Computed values

HfCl4-adsorbed α-cristobalite SiO2 (101) surface, 4.9 single silanol groups/nm² (undissociated, 0.61 molecules/nm²) was studied in r2SCAN+rVV10 (remark: this method missed its lab check), where its adsorption energy E_ads (negative = exothermic) equals -1.16 eV.